Calculated properties

1T-TaS2 [P-3m1] was studied in PBE+D3(BJ), where its lattice parameter a equals 3.327 Å, its c-axis lattice parameter equals 5.786 Å, its crystallographic density D_x equals 7.335 g/cm3, its mean nearest-neighbour distance equals 2.466 Å and its mean spacing of neighbouring layers equals 5.786 Å. When it is measured, a = 3.36, c = 5.9 Å (1T, 298 K, powder X-ray diffraction) and the density is 7.1 g/cm³ (1s, pycnometry).
A neutral oxygen vacancy (V_O) (site 2 of 2) in Rh2O3(II)-type Al2O3 (in the oxygen-rich limit, using a cell of 40 atoms) was studied in PBE+D3 (remark: doubtful: it includes the strain energy of another functional's geometry), where its ΔE_f equals 6.74 eV.
Within DFT-LDA, a two-dimensional (2D) nanosheet of CdTiCl6 [#5] (1 monolayer) is found to have an ionization potential of 7.96 eV.
The (001) surface of Mn [Fm-3m] (7.0 Å film) was studied in GGA-PBE (remark: doubtful), where its surface energy per unit area equals 3.47 J/m^2.